First-principles data

Zn<sub>4</sub>Cu<sub>4</sub>Sr<sub>3</sub> (C2/m, #12) by r²SCAN → mean atoms-in-molecules (AIM) charge on Sr 1.36 e, mean atoms-in-molecules (AIM) charge on Cu -0.60 e, mean atoms-in-molecules (AIM) charge on Zn -0.42 e
MgMnRh2C (P4/mmm) by r²SCAN → mean atoms-in-molecules (AIM) charge on Mg 1.60 e, mean atoms-in-molecules (AIM) charge on Mn 0.67 e, mean atoms-in-molecules (AIM) charge on Rh -0.60 e, mean atoms-in-molecules (AIM) charge on C -1.06 e
CuAg<sub>3</sub>F<sub>6</sub> (P-1, #2) by r²SCAN+U → mean atoms-in-molecules (AIM) charge on Ag 0.93 e, mean atoms-in-molecules (AIM) charge on Cu 1.45 e, mean atoms-in-molecules (AIM) charge on F -0.71 e
Ni<sub>3</sub>P<sub>2</sub> (C2/m, #12) by r²SCAN → mean atoms-in-molecules (AIM) charge on Ni 0.21 e, mean atoms-in-molecules (AIM) charge on P -0.31 e
YPd4Al8 (I4/mmm) by r²SCAN → mean atoms-in-molecules (AIM) charge on Y 1.62 e, mean atoms-in-molecules (AIM) charge on Pd -2.44 e, mean atoms-in-molecules (AIM) charge on Al 1.02 e
Sb<sub>2</sub>Br<sub>9</sub> (P-3m1, #164) by r²SCAN+rVV10 → mean atoms-in-molecules (AIM) charge on Sb 1.68 e, mean atoms-in-molecules (AIM) charge on Br -0.37 e
YFe7Co5 (Imm2) by r²SCAN → mean atoms-in-molecules (AIM) charge on Y 1.68 e, mean atoms-in-molecules (AIM) charge on Fe 0.05 e, mean atoms-in-molecules (AIM) charge on Co -0.40 e
C<sub>3</sub>H<sub>9</sub>Cl<sub>2</sub>PPt (P2<sub>1</sub>/c, #14) by r²SCAN+rVV10 → mean atoms-in-molecules (AIM) charge on Pt 0.29 e, mean atoms-in-molecules (AIM) charge on C -0.73 e, mean atoms-in-molecules (AIM) charge on P 2.20 e, mean atoms-in-molecules (AIM) charge on H 0.07 e, mean atoms-in-molecules (AIM) charge on Cl -0.48 e
Ti4Pt2Ga5 (P2/m) by r²SCAN → mean atoms-in-molecules (AIM) charge on Ti 1.28 e, mean atoms-in-molecules (AIM) charge on Pt -1.38 e, mean atoms-in-molecules (AIM) charge on Ga -0.47 e
NiNbTa (Fddd, #70) by r²SCAN → mean atoms-in-molecules (AIM) charge on Ta 0.54 e, mean atoms-in-molecules (AIM) charge on Nb 0.69 e, mean atoms-in-molecules (AIM) charge on Ni -1.23 e
CrNaCs<sub>2</sub>Cl<sub>6</sub> (Fm-3m, #225) by r²SCAN+U+rVV10 → mean atoms-in-molecules (AIM) charge on Cs 0.87 e, mean atoms-in-molecules (AIM) charge on Na 0.89 e, mean atoms-in-molecules (AIM) charge on Cr 1.69 e, mean atoms-in-molecules (AIM) charge on Cl -0.72 e
CoFeS4 (P2/m) by r²SCAN → mean atoms-in-molecules (AIM) charge on Co 0.73 e, mean atoms-in-molecules (AIM) charge on Fe 0.82 e, mean atoms-in-molecules (AIM) charge on S -0.39 e
PuBr<sub>3</sub>·6H<sub>2</sub>O (P2/c, #13) by r²SCAN+rVV10 → mean atoms-in-molecules (AIM) charge on Pu 2.25 e, mean atoms-in-molecules (AIM) charge on O -1.24 e, mean atoms-in-molecules (AIM) charge on H 0.61 e, mean atoms-in-molecules (AIM) charge on Br -0.71 e
La<sub>7</sub>Sr (Fm-3m, #225) by r²SCAN → mean atoms-in-molecules (AIM) charge on Sr 0.90 e, mean atoms-in-molecules (AIM) charge on La -0.13 e
GaZn<sub>4</sub>Rh<sub>5</sub> (P4/mmm, #123) by r²SCAN → mean atoms-in-molecules (AIM) charge on Rh -0.51 e, mean atoms-in-molecules (AIM) charge on Zn 0.47 e, mean atoms-in-molecules (AIM) charge on Ga 0.69 e
Cr<sub>3</sub>NiP<sub>6</sub>Te<sub>2</sub>O<sub>24</sub> (P1, #1) by r²SCAN+U → mean atoms-in-molecules (AIM) charge on Ni 1.44 e, mean atoms-in-molecules (AIM) charge on Cr 2.02 e, mean atoms-in-molecules (AIM) charge on P 3.88 e, mean atoms-in-molecules (AIM) charge on Te 2.18 e, mean atoms-in-molecules (AIM) charge on O -1.46 e
Li<sub>6</sub>Ac<sub>2</sub>O<sub>7</sub> (P-1, #2) by r²SCAN → mean atoms-in-molecules (AIM) charge on Li 0.88 e, mean atoms-in-molecules (AIM) charge on Ac 2.21 e, mean atoms-in-molecules (AIM) charge on O -1.38 e
RaH<sub>4</sub>P<sub>2</sub>O<sub>4</sub> (Ccce, #68) by r²SCAN+rVV10 → mean atoms-in-molecules (AIM) charge on Ra 1.74 e, mean atoms-in-molecules (AIM) charge on H -0.59 e, mean atoms-in-molecules (AIM) charge on P 3.43 e, mean atoms-in-molecules (AIM) charge on O -1.56 e
Mg2Ag5In (Pbam) by r²SCAN → mean atoms-in-molecules (AIM) charge on Mg 1.57 e, mean atoms-in-molecules (AIM) charge on Ag -0.62 e, mean atoms-in-molecules (AIM) charge on In -0.03 e
Y6MgSe8 (Fm-3m) by r²SCAN+rVV10 → mean atoms-in-molecules (AIM) charge on Y 1.78 e, mean atoms-in-molecules (AIM) charge on Mg 1.69 e, mean atoms-in-molecules (AIM) charge on Se -1.55 e
Ag<sub>2</sub>YGe<sub>2</sub> (I4/mmm, #139) by r²SCAN → mean atoms-in-molecules (AIM) charge on Y 1.73 e, mean atoms-in-molecules (AIM) charge on Ag -0.24 e, mean atoms-in-molecules (AIM) charge on Ge -0.63 e
C<sub>19</sub>H<sub>14</sub>Cl<sub>2</sub>O<sub>3</sub> (P2<sub>1</sub>, #4) by r²SCAN+rVV10 → mean atoms-in-molecules (AIM) charge on C 0.15 e, mean atoms-in-molecules (AIM) charge on H 0.08 e, mean atoms-in-molecules (AIM) charge on O -1.19 e, mean atoms-in-molecules (AIM) charge on Cl -0.23 e
Co<sub>2</sub>Ca<sub>2</sub>As<sub>2</sub>N (C2/m, #12) by r²SCAN → mean atoms-in-molecules (AIM) charge on Ca 1.43 e, mean atoms-in-molecules (AIM) charge on Co 0.36 e, mean atoms-in-molecules (AIM) charge on As -1.05 e, mean atoms-in-molecules (AIM) charge on N -1.47 e
Ag<sub>2</sub>Mg<sub>3</sub>Ba<sub>3</sub> (Pnma, #62) by r²SCAN → mean atoms-in-molecules (AIM) charge on Ba 1.00 e, mean atoms-in-molecules (AIM) charge on Mg 0.40 e, mean atoms-in-molecules (AIM) charge on Ag -2.10 e